Computed values

Compound	Symmetry	Case	Functional	Remark	Result
CO2 adsorbed on Si-terminated tetragonal WSi2(112)	-	-	r2SCAN+rVV10//rev-vdW-DF2	the same calculation in rev-vdW-DF2 missed its lab check on binding energies	harmonic free energy of adsorption at 10 Pa and 200 °C 0.09 eV; harmonic free energy of adsorption at 10 Pa and 300 °C 0.35 eV; harmonic free energy of adsorption at 10 Pa and 400 °C 0.60 eV
gas-phase reaction Al(iPr)Cl2 → AlCl2 + iPr	-	-	CCSD(T)//PBE0-D3(BJ)	not checked against measurements	bond dissociation enthalpy (BDE) at 298 K 309.0 kJ mol⁻¹
initially clean Cu(111) after adsorption of 9.1 H atoms per nm²	-	removal of one surface atom as Cu(g), 0.66 nm² cell	rev-vdW-DF2//r2SCAN+rVV10	not checked against measurements; an upper bound	lowest removal energy found among the sites, with any ligands supplied by the surface 4.49 eV
gaseous ReOCl	-	name: chlorooxorhenium	ωB97M-V without VV10//ωB97X-D3(BJ)	not checked against measurements	orientationally averaged static electronic polarizability 9.12 Å^3
wurtzite ZnO	P63mc	As on Zn's site, charge +1, no free-carrier scattering, averaged over directions	PBEsol (partly with r2SCAN force constants) + T-matrix and Boltzmann transport	the same calculation in r2SCAN missed its lab check on dopants that give free carriers; the defect's scattering is probably a little low; rough, as an atom is too loosely held to be harmonic; rough, as it relaxed to another structure than r2SCAN's; that move may be an artifact of one k-point	300 K lattice thermal conductivity at a defect density of 1E17 cm-3 46.1 W m-1 K-1; lattice component of the thermal conductivity at 300 K with 1 × 10¹⁸ defects per cm³ 43.9 W m-1 K-1; 300 K lattice thermal conductivity at a defect density of 1E19 cm-3 35.2 W m-1 K-1; lattice thermal conductivity (LTC) with 1 × 10^20 defects/cm^3 at T = 300 K 17.7 W m-1 K-1; lattice thermal conductivity at 300 K for a defect concentration of 1 × 10²¹ cm⁻³ 4.47 W m-1 K-1
gas-phase reaction [Mo(OEt)5]2 → 2 Mo(OEt)5	-	-	ωB97M-V//PBE0-D3(BJ)	not checked against measurements; a ground state's spin is unsure	ΔH<sub>diss</sub>(298 K) 142.3 kJ mol⁻¹; ΔG<sub>rxn</sub> at 298 K and 1 bar 67 kJ mol⁻¹; ΔG<sub>rxn</sub> at 500 K and 1 bar 18 kJ mol⁻¹; ΔG<sub>rxn</sub> at 700 K and 1 bar -29 kJ mol⁻¹
gas-phase reaction Si(NMe2)3(OAc) → Si(NMe2)3 + OAc	-	-	ωB97M-V//PBE0-D3(BJ)	not checked against measurements	bond dissociation enthalpy (BDE) at 298 K 536.6 kJ mol⁻¹; ΔG<sub>rxn</sub> at 298 K and 1 bar 474 kJ mol⁻¹; ΔG<sub>rxn</sub> at 500 K and 1 bar 431 kJ mol⁻¹; ΔG<sub>rxn</sub> at 700 K and 1 bar 389 kJ mol⁻¹
vapor-phase ligand metathesis of Nb(CH<sub>3</sub>)<sub>3</sub>Cl<sub>2</sub> with AlH<sub>3</sub> giving NbH(CH<sub>3</sub>)<sub>3</sub>Cl and AlH<sub>2</sub>Cl	-	-	collision-limit rate theory on r2SCAN-D4//ωB97X-D3(BJ)	not checked against measurements; no saddle was found, and the real rate may be far lower	upper bound on log10 k<sub>HPL</sub> at 100 °C (k in cm³/molecule/s) -9.6; upper bound on log10 k<sub>HPL</sub> at 200 °C (k in cm³/molecule/s) -9.4; upper bound on log10 k<sub>HPL</sub> at 300 °C (k in cm³/molecule/s) -9.3; upper bound on log10 k<sub>HPL</sub> at 400 °C (k in cm³/molecule/s) -9.3
polar orthorhombic (Pca21) HfO2 with In on 6.25% of the cation sites and Nb on 6.25% of the cation sites	-	stress-free, one quasi-random Hf28In2Nb2O64 cell, uniform polarization reversal through the tetragonal structure	r²SCAN	not checked against measurements; the tetragonal structure is distorted	polarization reversal barrier 72.4 meV per formula unit; relative energy of the reversed state (initial state = 0, dopants not redistributed) -1.0 meV per formula unit; P<sub>s</sub> along c (ΔP/2) 51.9 μC/cm2
elementary step BHI* + * → BH* + I* on Mo(321)	-	-	RPBE//rev-vdW-DF2	-	intrinsic activation energy of the surface step, from the adsorbed reactant 0.01 eV
gas-phase dissociative ionization e⁻ + SnCl4(py) → SnCl4⁺ + pyridine + 2 e⁻	-	py: pyridine	B2GP-PLYP-D3(BJ)//ωB97X-D3(BJ)	not checked against measurements	thermochemical reaction threshold ΔE(0 K) 11.99 eV
amorphous SiO<sub>2</sub> film surface with an areal OH density of 4.1/nm²	-	GaCl3 adsorbed, 1.45 nm² cell	r2SCAN+rVV10	not checked against measurements; one patch of a glass that a learned potential made; the slab has a lower form	adsorption energy for molecular (undissociated) adsorption, negative if favourable -1.38 eV
hydroxylated α-Al<sub>2</sub>O<sub>3</sub>(0001) slab bearing 15.3 bridging OH per square nanometer of surface	-	band of the rock of CH3 bonded to C (the higher in wavenumber of 2 such; 3 modes per cell) at the reacting site after the step O-H* + Hf(MeCp)2Me(OMe) → O-Hf(MeCp)2(OMe)* + CH4, 1.4 nm² cell	r2SCAN+rVV10	such values missed their lab check in r2SCAN+rVV10; the product may have lower forms	intensity-weighted harmonic frequency ΣI_iω_i/ΣI_i 1036 cm⁻¹; harmonic frequency with H replaced by D 823 cm⁻¹
wurtzite AlN co-doped with Ca (16.7% of cation sites) and Si (16.7% of cation sites)	-	stress-free, one quasi-random Al32Ca8Si8N48 cell	r2SCAN+rVV10	-	piezoelectrically stiffened longitudinal sound velocity along the c axis 9.75 km s⁻¹
underdense amorphous InGaZnO<sub>4</sub> of density 5.24 g/cm³	-	O atom (bonded to 2 In and 1 Ga; 3.00 Å from the defect) at interstitial H (charge -1; as H on metal; nearest metals Zn at 1.6 Å, Zn at 2.6 Å, Ga at 2.7 Å, Zn at 3.1 Å and In at 3.1 Å)	r²SCAN	not checked against measurements; a learned potential made the glass; usually not the lowest form at this charge; without the cell's charged background, about 0.2 eV higher per unit of positive charge; with the core hole its sign may differ	initial-state ΔBE(O 1s) vs. the O mean in the defect-free film 0.04 eV; O 1s BE shift (initial state only, same atom, defective minus pristine) -0.08 eV
isolated neutral N–Nb atom pair	-	lowest electronic state found, classical scattering by the repulsive part of the potential, by centre-of-mass energy	scalar-relativistic PBE0	not checked against measurements	momentum-transfer cross section at 100 eV 2.45 Å²; momentum-transfer cross section at 300 eV 1.52 Å²; momentum-transfer cross section at 1000 eV 0.735 Å²; momentum-transfer cross section at 3000 eV 0.325 Å²
reaction IrCl(CO)3(g) + HCOOH(g) → Ir(s) + CO2(g) + 3 CO(g) + 1/2 H2(g) + HCl(g)	-	-	ωB97M(2) with measured sublimation enthalpies	the same calculation in ωB97M-V missed its lab check	reaction enthalpy at 298 K 1.65 eV
Si(OSiH<sub>3</sub>)<sub>2</sub>Cl–OSiH<sub>3</sub> + H2O (aqueous Si–O cleavage, SiO<sub>2</sub> cluster model)	-	3 further explicit waters, in pure water, associative path	ωB97M-V/SMD//B3LYP-D4	this method missed its lab check; in ωB97M-V/SMD it lies below a neighboring minimum, so is no barrier from that side	ΔG(separated reactants → H-transfer TS3) at 25 °C 57.5 kJ mol⁻¹
clean RuAl(110) surface	-	Cl atom (bonded to W, and to Ru of the surface; one of 4 alike) of intact adsorbed WCl5, coverage 1.00 per nm²	r2SCAN ΔSCF on r2SCAN+rVV10 geometries	its lab check passed, but had no case like this; at best metastable, as a reacted form is lower; may include a change of magnetic state	Cl 2p3/2 binding energy (referenced to the Fermi level, calibrated to one measured line) 198.54 eV
GeAsSe	Pnna	Cl substituting for Se	r2SCAN+rVV10 with HSE06 band edges	a charge may not be stable; such peaks were too low in GaN; this method missed its lab check on levels	luminescence band maximum for radiative capture of a hole by the defect with charge 0 0.89 eV
single fluorine atom adsorbed on a suspended GaS monolayer	-	-	dielectric-dependent range-separated hybrid r2SCAN	the same atoms are lower as another defect; such values missed their lab check	(+/0) defect level above the top of the valence band 1.79 eV; (+/0) defect level below the bottom of the conduction band 2.50 eV; absolute (+1/0) transition level (vacuum level = 0) -5.55 eV; (0/−) defect level above the top of the valence band 2.51 eV; (0/−) defect level below the bottom of the conduction band 1.78 eV; absolute (0/-1) transition level (vacuum level = 0) -4.82 eV
Rh(CH3C(O)CC(CH3)O)(acac)2 adsorbed on Al/Rh-terminated RhAl(110)	-	acac: acetylacetonate	rev-vdW-DF2	the surface itself rearranges; close to its periodic image, so may depend on the cell's size	net atoms-in-molecules (AIM) charge of the adsorbate -3.71 e; adsorbate-induced work function change, one adsorbate per 1.77 nm² -1.44 eV; ω<sub>max</sub> of the adsorbate (harmonic) 3117 cm⁻¹
single Mo adatom on W(110) with Zn in a quarter of its top layer	-	-	RPBE	not checked against measurements; the added element's arrangement is assumed	adatom migration barrier for hopping in the most favorable direction 1.689 eV
gaseous Ru(O2CH)2	-	name: bis(formato)ruthenium	ωB97X-D3(BJ)	-	Ru–O interatomic distance (central atom to ligand) 2.088 angstrom; smallest ∠(O–Ru–O) 62 deg; largest oxygen–ruthenium–oxygen bond angle 180 deg
isolated neutral N–Y atom pair	-	lowest electronic state found, spin-unrestricted	scalar-relativistic ωB97M-V	unlike r2SCAN's	twice the total spin projection (2S_z) at 0.8 Å 0.00
NH<sub>2</sub>* → NH* + H* on the Al-terminated Al<sub>3</sub>Ti(110) surface	-	-	RPBE//rev-vdW-DF2	not checked against measurements	surface reaction energy ΔE, each adsorbate in its own cell 0.12 eV
gas-phase reaction [InEt]2 → 2 InEt	-	-	a collision-limit estimate on CCSD(T)//PBE0-D3(BJ)	not checked against measurements; at the collision or kT/h limit	log10 of an upper bound on the high-pressure rate constant in s⁻¹ at 200 °C 13.0; log10 of an upper bound on the high-pressure rate constant in s⁻¹ at 300 °C 13.1
pre-reactive complex for the protonolysis reaction NbCl<sub>5</sub> + HCOOH → Nb(HCOO)Cl<sub>4</sub> + HCl in the gas phase	-	singlet	ωB97X-D3(BJ)	-	scissile Nb–Cl bond distance 2.40 angstrom; niobium-chlorine bond order from Mayer analysis for the bond that the reaction breaks 0.91; scissile H–O bond distance 0.99 angstrom; hydrogen-oxygen bond order from Mayer analysis for the bond that the reaction breaks 0.87; Nb-O bond distance (bond that forms during the reaction) 2.25 angstrom; Mayer bond order of the Nb–O bond formed in the reaction 0.31
HCHO(ads) → HCO(ads) + H(ads) on tetragonal MoSi<sub>2</sub>(110) (Mo/Si termination)	-	-	harmonic transition-state theory on rev-vdW-DF2	this method missed its lab check on barriers	log10 of the forward rate coefficient in s⁻¹ at 200 °C 8.5; log10 of the forward rate coefficient in s⁻¹ at 300 °C 9.4; log10 of the forward rate coefficient in s⁻¹ at 400 °C 10.0; lg(k<sub>rev</sub>/s⁻¹) at 300 °C, site-normalised, unit coverages 8.1; log10 γ at 300 °C, γ = reaction probability per gas-surface collision 0.0
cleavage of the Ge(OH)<sub>3</sub>–F bond in gas-phase GeF(OH)<sub>3</sub>	-	-	r2SCAN-D4//ωB97X-D3(BJ)	not checked against measurements	bond dissociation energy at 0 K 5.34 eV
antipolar Pbca-ZrO<sub>2</sub> with 6.25% of the host cations replaced by titanium	-	clamped to the polar phase's (111) plane at -1% biaxial strain, in its own lowest orientation, one quasi-random Zr30Ti2O64 cell	r2SCAN+rVV10	-	unit-cell volume per cation site 33.04 Å^3; average in-plane normal stress, (σ<sub>1</sub> + σ<sub>2</sub>)/2, tension positive -2.6 GPa
rutile cell of 8 TiO<sub>2</sub> formula units in which tin replaces 1 of the titanium atoms	-	(110) film clamped to the lattice of SnO2, space group Cm, the ideal rutile cell's axes a ≤ b, single domain at 0 K and fixed strain	GGA-PBEsol	the same calculation in r2SCAN+rVV10 missed its lab check; the cell is polar, so this may be a frozen ferroelectric's response; undoped rutile TiO2 comes out much too soft	relative permittivity normal to the film between −1 and +1 MV/cm 84.4; change in out-of-plane polarization from 0 to 1 MV/cm 7.39 μC/cm2; out-of-plane energy storage density at 1 MV/cm 3.15 J/cm³